Simulation summary

According to DD-r2SCAN, Ca$_\text{Hf}$-W$_\text{Hf}$ in m-hafnium(IV) oxide (ground-state structure at each charge state q) (remark: the supercell may bias an open shell's anisotropy; not checked against measurements) has a slope of the formation energy with tensile biaxial strain in the (001) plane (charge -2, Fermi level at the valence band top) of -160 meV/% and a slope of the formation energy with tensile strain under uniaxial stress along [100] (charge -2, Fermi level at the valence band top) of -132 meV/%.